Computed values

TeSe₅ (C2, monoclinic)
functional: vdW-DF-cx
remark: doubtful: it relaxed to a cell whose proportions differ from the given one's by over 8%
energy of mixing from Te and Se in the P3121 structure: -3.972 meV/atom